First-principles data

1. reaction Ru(dmpd)2(g) + 14 NH3(g) → Ru(s) + 14 HCN(g) + 25 H2(g), dmpd: 2,4-dimethylpentadienyl: RPBE//rev-vdW-DF2 (remark: this method missed its lab check, putting depositions too far uphill) electronic energy change of the reaction, ΔE 28.58 eV, reaction free energy ΔG(T = 200 °C, pi = 1 bar for each gas) 7.46 eV, reaction free energy ΔG(T = 300 °C, pi = 1 bar for each gas) 4.25 eV, reaction free energy ΔG(T = 400 °C, pi = 1 bar for each gas) 0.97 eV
2. reaction Ir(EtCp)(cod)(g) + 30 H2O(g) → Ir(s) + 15 CO2(g) + 81/2 H2(g), cod: 1,5-cyclooctadiene: rev-vdW-DF2 (remark: this method missed its lab check, putting depositions too far uphill) electronic energy change of the reaction, ΔE 14.35 eV, reaction free energy ΔG(T = 200 °C, pi = 1 bar for each gas) -5.64 eV, reaction free energy ΔG(T = 300 °C, pi = 1 bar for each gas) -8.30 eV, reaction free energy ΔG(T = 400 °C, pi = 1 bar for each gas) -11.08 eV
3. the reaction Rh(Me-amd)(CO)2(g) + 4 H2O(g) → Rh(s) + 2 CO2(g) + 2 HCN(g) + 2 CO(g) + 15/2 H2(g), Me-amd: N,N'-dimethylacetamidinate: RPBE//rev-vdW-DF2 (remark: this method missed its lab check, putting depositions too far uphill) electronic energy change of the reaction, ΔE 6.06 eV, reaction free energy ΔG(T = 200 °C, pi = 1 bar for each gas) -0.64 eV, reaction free energy ΔG(T = 300 °C, pi = 1 bar for each gas) -1.70 eV, reaction free energy ΔG(T = 400 °C, pi = 1 bar for each gas) -2.76 eV
4. reaction MoI4(g) + 4/3 BH3(g) → Mo(s) + 4/3 BI3(g) + 2 H2(g): optB88-vdW//rev-vdW-DF2 (remark: this method missed its lab check, putting depositions too far uphill) electronic energy change of the reaction, ΔE -0.99 eV, reaction free energy ΔG(T = 200 °C, pi = 1 bar for each gas) -1.46 eV, reaction free energy ΔG(T = 300 °C, pi = 1 bar for each gas) -1.53 eV, reaction free energy ΔG(T = 400 °C, pi = 1 bar for each gas) -1.60 eV